DFT results

Formula & Symmetry & Case & Theory & Vacuum work function [eV] \\
\hline
NbScSi & P4/nmm, no. 129 & (100) surface, thickness t = 5.8 Å & PBEsol & 3.74 \\
MgZr2Sn & I4/mmm & (100) surface, 6.5 Å film & r2SCAN & 3.76 \\